crystal, symmetry, theory, "electrons per atom (filled shells, Ni 3d)", "band centre from the Fermi level (filled shells, Ni 3d) [eV]", "electrons per atom (filled shells, Cu 3d)", "band centre from the Fermi level (filled shells, Cu 3d) [eV]", "electrons per atom (filled shells, Al 3p)", "band centre from the Fermi level (filled shells, Al 3p) [eV]"
NiCu2Al3, "Cmmm, No. 65", r²SCAN, 9.0, -2.75, 9.7, -4.33, 2.5, -4.80